Task: estimate the r2SCAN, on the structure from HSEsol result for LiGaGe2Se6 in Cc.
Answer: ion-clamped dielectric constant from the r2SCAN meta-GGA 5.99

Task: estimate the r2SCAN, on the structure from r2SCANh result for lithium bismuthate in Pccn.
Answer: ion-clamped dielectric constant from the r2SCAN meta-GGA 5.40